1. Mg2La2Pd in I4/mmm: DFT (PBEsol) wavenumber of the lowest-lying optical phonon at the Brillouin zone centre (negative if imaginary) 50.32 cm⁻¹
2. Ba2RuCuN in P4/mmm: PBEsol+SOC DOS within ~0.2 eV of EF 0.394 states/eV per atom
3. TiTa4 in R-3m: DFT (PBEsol) bulk modulus 187 GPa
4. AuScS2 in R-3m: HSE06 hybrid DFT theoretical electronic band gap 2.17 eV
5. BaWO4 (barium tungstate) in I41/amd: PET-MAD-S 1.6 (machine-learned potential) volume per atom 19.3 A^3/atom
6. PdNb2S6 in C2/m: rVV10 DOS within ~0.2 eV of EF 0.173 states/eV per atom
7. Sc2GaN3 in Immm: HSE06 hybrid DFT theoretical direct gap Eg,dir 2.893 eV
8. ordered In0.2Al0.8P in Cm: SevenNet-l3i5 (machine-learned potential) bulk modulus 75 GPa